Simulation summary

crystal & symmetry & functional & remark & result \\
\hline
TaTi2SiC4 & P3m1 & MACE-MPA-0 (machine-learned potential) & - & elastic modulus C44 50.31 GPa; ν (Hill average) 0.339; longitudinal acoustic velocity (polycrystalline average) 6.523 km/s; S-wave velocity of the polycrystalline material 3.221 km/s; Debye temperature Θ_D from the average sound velocity 460.9 K \\
NaReF6 & Fm-3m, cubic & GGA-PBEsol & - & elastic modulus C44 3.56 GPa; maximum site-projected spin moment 1.078 Bohr magnetons; ν (Hill average) 0.328; longitudinal acoustic velocity (polycrystalline average) 2.989 km/s; S-wave velocity of the polycrystalline material 1.513 km/s; Debye temperature Θ_D from the average sound velocity 191.4 K \\
Co2PtNi2 & R-3m & PET-OMat-S (machine-learned potential) & - & elastic modulus C44 83.76 GPa; ν (Hill average) 0.278; longitudinal acoustic velocity (polycrystalline average) 5.276 km/s; S-wave velocity of the polycrystalline material 2.927 km/s; Debye temperature Θ_D from the average sound velocity 422.9 K \\
Hf3RuCu2 & P4/mmm, tetragonal & PET-OMAD-S (machine-learned potential) & - & elastic modulus C44 59.96 GPa; ν (Hill average) 0.327; longitudinal acoustic velocity (polycrystalline average) 4.104 km/s; S-wave velocity of the polycrystalline material 2.079 km/s; Debye temperature Θ_D from the average sound velocity 272.7 K \\
Fr2KI3 & P-3m1 & PET-MAD-S 1.6 (machine-learned potential) & - & elastic modulus C44 7.75 GPa; ν (Hill average) 0.273; longitudinal acoustic velocity (polycrystalline average) 1.942 km/s; S-wave velocity of the polycrystalline material 1.085 km/s; Debye temperature Θ_D from the average sound velocity 94.26 K \\
SnGe4S4Te & R3m, rhombohedral & PET-OMAD-S (machine-learned potential) & - & elastic modulus C44 35.72 GPa; ν (Hill average) 0.280; longitudinal acoustic velocity (polycrystalline average) 3.794 km/s; S-wave velocity of the polycrystalline material 2.099 km/s; Debye temperature Θ_D from the average sound velocity 250.2 K \\
Zr3NO & R-3, rhombohedral & MACE-MPA-0 (machine-learned potential) & - & elastic modulus C44 84.93 GPa; ν (Hill average) 0.304; longitudinal acoustic velocity (polycrystalline average) 6.639 km/s; S-wave velocity of the polycrystalline material 3.522 km/s; Debye temperature Θ_D from the average sound velocity 477.8 K \\
Hf5MnRh4 & P4/mmm, tetragonal & MACE-MPA-0 (machine-learned potential) & - & elastic modulus C44 57.80 GPa; ν (Hill average) 0.362; longitudinal acoustic velocity (polycrystalline average) 4.147 km/s; S-wave velocity of the polycrystalline material 1.926 km/s; Debye temperature Θ_D from the average sound velocity 250.5 K \\
Sn3AsTe2 & I4/mmm, tetragonal & MACE-MPA-0 (machine-learned potential) & - & elastic modulus C44 12.94 GPa; ν (Hill average) 0.285 \\
V4Ru4Ni5 & I4/m & PET-OMat-S (machine-learned potential) & - & elastic modulus C44 120.4 GPa; ν (Hill average) 0.326; longitudinal acoustic velocity (polycrystalline average) 5.985 km/s; S-wave velocity of the polycrystalline material 3.041 km/s; Debye temperature Θ_D from the average sound velocity 437.0 K \\
Ti4TaCo5 & P4/mmm & PET-OMat-S (machine-learned potential) & - & elastic modulus C44 66.23 GPa; ν (Hill average) 0.349; longitudinal acoustic velocity (polycrystalline average) 5.273 km/s; S-wave velocity of the polycrystalline material 2.541 km/s; Debye temperature Θ_D from the average sound velocity 358.1 K \\
PdNiAuIn2 & P3m1 & MACE-MPA-0 (machine-learned potential) & - & elastic modulus C44 31.77 GPa; ν (Hill average) 0.344; longitudinal acoustic velocity (polycrystalline average) 3.733 km/s; S-wave velocity of the polycrystalline material 1.819 km/s; Debye temperature Θ_D from the average sound velocity 229.5 K \\
ordered Zr0.5Ti0.5As & P63mc, hexagonal & PET-MAD-S 1.6 (machine-learned potential) & - & elastic modulus C44 106.7 GPa; ν (Hill average) 0.236; longitudinal acoustic velocity (polycrystalline average) 5.619 km/s; S-wave velocity of the polycrystalline material 3.302 km/s; Debye temperature Θ_D from the average sound velocity 408.7 K \\
Pb2CdSnTe4 & R3m, rhombohedral & MACE-MPA-0 (machine-learned potential) & - & elastic modulus C44 16.89 GPa; ν (Hill average) 0.340; longitudinal acoustic velocity (polycrystalline average) 2.857 km/s; S-wave velocity of the polycrystalline material 1.407 km/s; Debye temperature Θ_D from the average sound velocity 146.7 K \\
Ti2Ga5 & P4/mbm, tetragonal & PET-OMat-S (machine-learned potential) & - & elastic modulus C44 62.63 GPa; ν (Hill average) 0.252; longitudinal acoustic velocity (polycrystalline average) 4.940 km/s; S-wave velocity of the polycrystalline material 2.843 km/s; Debye temperature Θ_D from the average sound velocity 366.6 K \\
Nb5V3C3N5 & P3m1, trigonal & PET-OMAD-S (machine-learned potential) & - & elastic modulus C44 164.5 GPa; ν (Hill average) 0.243 \\
HfZr4Se7Te3 & P3m1 & rVV10 & - & elastic modulus C44 11.20 GPa; ν (Hill average) 0.246 \\
H6SeSBr2 & R3m, rhombohedral & PET-MAD-S 1.6+D3(BJ) (machine-learned potential) & doubtful: it relaxed to a cell whose proportions differ from the given one's by over 8% & elastic modulus C44 8.90 GPa; maximum zone-centre phonon frequency ω_max of the modelled cell 2217 1/cm; E_mix (ref. H3SBr and H3SeBr, both R3m) 0.678 meV atom⁻¹; ν (Hill average) 0.315 \\
NbAu8 & I4/mmm & PET-OMAD-S (machine-learned potential) & - & elastic modulus C44 37.99 GPa; maximum zone-centre phonon frequency ω_max of the modelled cell 160.7 1/cm; ν (Hill average) 0.434; longitudinal acoustic velocity (polycrystalline average) 3.295 km/s; S-wave velocity of the polycrystalline material 1.125 km/s; Debye temperature Θ_D from the average sound velocity 148.1 K \\
Co5Pt4 & I4/mmm & MEAM (force field) & - & elastic modulus C44 117.7 GPa; ν (Hill average) 0.336; longitudinal acoustic velocity (polycrystalline average) 4.794 km/s; S-wave velocity of the polycrystalline material 2.383 km/s; Debye temperature Θ_D from the average sound velocity 336.3 K \\
Mo2V3Co & R-3m, rhombohedral & PET-OMat-S (machine-learned potential) & - & elastic modulus C44 42.83 GPa; maximum zone-centre phonon frequency ω_max of the modelled cell 403.2 1/cm; ν (Hill average) 0.376; longitudinal acoustic velocity (polycrystalline average) 5.859 km/s; S-wave velocity of the polycrystalline material 2.612 km/s; Debye temperature Θ_D from the average sound velocity 366.3 K \\
ordered Cd0.8Zn0.2O & R3m, rhombohedral & r2SCAN meta-GGA & - & elastic modulus C44 12.52 GPa; ν (Hill average) 0.426; longitudinal acoustic velocity (polycrystalline average) 4.559 km/s; S-wave velocity of the polycrystalline material 1.635 km/s; Debye temperature Θ_D from the average sound velocity 222.5 K \\
NiRhF6 & P312, trigonal & MACE-MPA-0 (machine-learned potential) & - & elastic modulus C44 46.44 GPa; ν (Hill average) 0.208; longitudinal acoustic velocity (polycrystalline average) 4.639 km/s; S-wave velocity of the polycrystalline material 2.818 km/s; Debye temperature Θ_D from the average sound velocity 404.4 K \\
Co2PtSi2 & P4/mbm, tetragonal & MACE-MPA-0 (machine-learned potential) & - & elastic modulus C44 62.64 GPa; ν (Hill average) 0.367; longitudinal acoustic velocity (polycrystalline average) 5.602 km/s; S-wave velocity of the polycrystalline material 2.564 km/s; Debye temperature Θ_D from the average sound velocity 377.2 K \\
HgGaTeI & P3m1, trigonal & rVV10 & - & elastic modulus C44 10.97 GPa; ν (Hill average) 0.285 \\
Sc3Mo4 & I4/mmm, tetragonal & MACE-MPA-0 (machine-learned potential) & - & elastic modulus C44 46.56 GPa; ν (Hill average) 0.291; longitudinal acoustic velocity (polycrystalline average) 5.271 km/s; S-wave velocity of the polycrystalline material 2.861 km/s; Debye temperature Θ_D from the average sound velocity 359.4 K \\
HfZr2Ti2N5 & I4mm, tetragonal & SevenNet-l3i5 (machine-learned potential) & - & elastic modulus C44 103.9 GPa; ν (Hill average) 0.283; longitudinal acoustic velocity (polycrystalline average) 7.407 km/s; S-wave velocity of the polycrystalline material 4.075 km/s; Debye temperature Θ_D from the average sound velocity 604.0 K \\
Au5CuBi4 & I4, tetragonal & MACE-MPA-0 (machine-learned potential) & - & elastic modulus C44 11.59 GPa; ν (Hill average) 0.418; longitudinal acoustic velocity (polycrystalline average) 2.614 km/s; S-wave velocity of the polycrystalline material 0.982 km/s; Debye temperature Θ_D from the average sound velocity 116.2 K \\
SrZn2P2 & I4/mmm, tetragonal & GGA-PBEsol & - & elastic modulus C44 8.88 GPa; ν (Hill average) 0.339 \\
CaSc2Pd2 & P4/mbm & PET-MAD-S 1.6 (machine-learned potential) & - & elastic modulus C44 21.90 GPa; ν (Hill average) 0.369; longitudinal acoustic velocity (polycrystalline average) 4.119 km/s; S-wave velocity of the polycrystalline material 1.877 km/s; Debye temperature Θ_D from the average sound velocity 227.7 K \\
Al2BPAs2 & P3m1, trigonal & PET-OMat-S (machine-learned potential) & - & elastic modulus C44 40.57 GPa; ν (Hill average) 0.269; Vickers hardness predicted by an empirical model 6.688 GPa; longitudinal acoustic velocity (polycrystalline average) 6.344 km/s; S-wave velocity of the polycrystalline material 3.566 km/s; Debye temperature Θ_D from the average sound velocity 438.8 K \\
Li2SeO4 & P4122, tetragonal & GGA-PBEsol & - & elastic modulus C44 66.16 GPa; maximum zone-centre phonon frequency ω_max of the modelled cell 789.4 1/cm; ν (Hill average) 0.263; longitudinal acoustic velocity (polycrystalline average) 6.118 km/s; S-wave velocity of the polycrystalline material 3.468 km/s; Debye temperature Θ_D from the average sound velocity 537.3 K \\